Calculated properties

[r2SCAN molecular dynamics] adsorbate-free rutile GeO2(110), recoil ejection of Ge from the surface, one trajectory with 15.68 eV imparted along the outward normal to Ge lying 1.48 Å below the uppermost atom and held to the surface by 5 Ge-O bonds, 1.07 nm² surface cell at 0 K: outward normal displacement of Ge at t = 77.42 fs = 3.55 Å, outward normal displacement of Ge at t = 95.42 fs = 4.02 Å, outward normal displacement of Ge at t = 116.42 fs = 4.51 Å